Simulation summary

Calculations on the NaBr(100) (Fm-3m)/CuInSe2(110) (I-42d) interface, fit 3 with r²SCAN+rVV10 with HSE06 band edges yield a valence offset (film less substrate) of -2.10 eV and a conduction offset (film less substrate) of 2.49 eV.

Calculations on a MoSeS/PtSeS van der Waals heterostructure with r²SCAN+rVV10 with HSE06 band edges yield an electron barrier from the lower sheet into the upper of 0.222 eV.